Calculated properties

Ir(111) slab with a p(2×2) array of O adatoms in threefold fcc positions (¼ monolayer), surface Ir atom (bonded to 9 Ir, and to Cl of the adsorbate; 1.2 Å below the adsorbate-free surface's top heavy atom; one of 2 alike) beside reacted SiH2Cl2 (split into ClHSi (on Ir and O), OH (with O from the slab, with no bond to the surface) and Cl (on Ir)), surface concentration Γ = 0.98 nm⁻²
functional: RPBE ΔSCF on r2SCAN+rVV10 geometries
remark: its lab check passed, but had no case like this; other products may be lower
binding energy E$_b$ of the iridium 4f7/2 level with respect to the Fermi energy after calibration to one experimental line: 60.48 eV
Ir 4f7/2 binding energy shift relative to the substrate peak: -0.32 eV